Computed values

Task: estimate the GGA-PBEsol result for In3Ga2AlN6 (P3m1) (-0.5% uniaxial strain along [0001]).
Answer: lattice parameter along the a axis 3.338 angstrom, c-axis lattice parameter 16.44 angstrom, calculated density 6.230 g/cm^3, average nearest-neighbor distance ⟨dNN⟩ 2.001 angstrom, shortest bond length from N to its first coordination sphere 1.879 angstrom and distance from N to its farthest first-shell neighbor 2.164 angstrom

Q: What does RPBE give for Hf3ZrS8 (P-42m, tetragonal)?
A: The calculated E_gap is 0.92 eV.

Task: estimate the PET-MAD-S 1.6 (machine-learned potential) result for GeSi4C5 (I-4).
Answer: Hill-averaged shear modulus GH 170.8 GPa, polycrystalline Young's modulus (Hill) 398.9 GPa, elastic stiffness coefficient c11 391.7 GPa, elastic stiffness coefficient c12 84.54 GPa, elastic stiffness coefficient c13 123.5 GPa and elastic stiffness coefficient c33 352.5 GPa

Q: What does mBJ give for CuAu-I GaAlAs2?
A: The calculated lowest direct bandgap is 1.768 eV.

Q: What does GGA-PBE give for IrPdNi2Si4 (Pm, monoclinic) (remark: doubtful: it includes the strain energy of another functional's geometry)?
A: The formation energy from the elements is -0.54 eV/atom.

Q: What does LAK give for TaTiSi2 (Cmmm, orthorhombic) (on the lattice of ZrTiSi2) (remark: doubtful)?
A: The average Fermi velocity is 4.350 10⁵ m/s.

Task: estimate the PBE+U result for Cs2RbNiF6 (C2/m, monoclinic).
Answer: largest atomic spin magnetic moment 2.330 μ_B

Task: estimate the GLLB-SC result for CdZnSi2O6 (R3) (+4.5% biaxial strain in the (0001) plane, other dimensions held) (remark: doubtful).
Answer: reciprocal of the direction-averaged inverse hole effective mass 5.027 mₑ

Q: What does EAM (force field) give for CoCu (R-3m, rhombohedral) (at 10 GPa)?
A: The atomic volume is 10.8 Å³ per atom.

Task: estimate the rSCAN result for In3Cu5O4 (Cm, monoclinic) (remark: doubtful: it includes the strain energy of another functional's geometry).
Answer: formation energy from the elements -0.55 eV/atom

Task: estimate the HSE result for ScYSi2O7 (C2, monoclinic) (on the lattice of ScInSi2O7).
Answer: calculated lowest direct bandgap 6.874 eV

Q: What does GGA-PBEsol give for LaZn2 (Imma, orthorhombic)?
A: The electronic DOS in a window of about ±0.2 eV centered on the Fermi energy is 0.793 states/eV per atom.

Q: What does GGA-PBE give for GeTiO4 (Cmmm, orthorhombic)?
A: The lattice parameter along the a axis is 6.478 angstrom, the lattice parameter b is 6.505 angstrom, the c-axis lattice parameter is 2.920 angstrom, the calculated density is 4.980 g/cm^3 and the average nearest-neighbor distance ⟨dNN⟩ is 1.930 angstrom.

Q: What does MACE-MPA-0 (machine-learned potential) give for Nb2AsP (Cc, monoclinic)?
A: The lowest q = 0 optical phonon frequency ν_opt (minus sign if imaginary) is 119.8 cm-1.

Task: estimate the DFT-LDA result for Pd2CoNiO4 (P2/m, monoclinic) (-4.5% uniaxial strain along [001]).
Answer: magnetization M 0.09 μ_B/atom

Task: estimate the MACE-MPA-0 (machine-learned potential) result for NbMoN2 (P4/mmm).
Answer: lowest q = 0 optical phonon frequency ν_opt (minus sign if imaginary) -252.1 cm-1

Task: estimate the GGA-PBEsol result for HgBe7S6Te2 (P3m1, trigonal) (remark: doubtful).
Answer: CBM effective mass 0.70 mₑ

Task: estimate the GGA-PBEsol result for a sheet of VSe2.
Answer: magnetization M 0.12 μ_B/atom

Q: What does HSEsol give for olivine lithium magnesium phosphate?
A: The calculated E_gap is 7.42 eV.

Task: estimate the GGA-PBEsol result for MgHgCd3S5 (R3m, rhombohedral).
Answer: CBM effective mass 0.10 mₑ

Task: estimate the GGA-PBEsol result for Ga2Al2Sb3As (R3m, rhombohedral).
Answer: formation energy from the elements -0.14 eV/atom

Q: What does TPSS give for Sn2CSi (P-4m2) (remark: doubtful)?
A: The electronic DOS in a window of about ±0.2 eV centered on the Fermi energy is 0.104 states/eV per atom.

Task: estimate the GGA-PBE result for Hf5CuSn3 (P63/mcm, hexagonal).
Answer: electronic DOS in a window of about ±0.4 eV centered on the Fermi energy 0.706 states/eV per atom

Task: estimate the SevenNet-0 (machine-learned potential) result for Cs4SnGeBr12 (R-3m, rhombohedral).
Answer: Hill-averaged shear modulus GH 2.63 GPa, polycrystalline Young's modulus (Hill) 7.08 GPa, elastic stiffness coefficient c11 11.50 GPa, elastic stiffness coefficient c12 5.93 GPa, elastic stiffness coefficient c13 5.46 GPa and elastic stiffness coefficient c33 11.80 GPa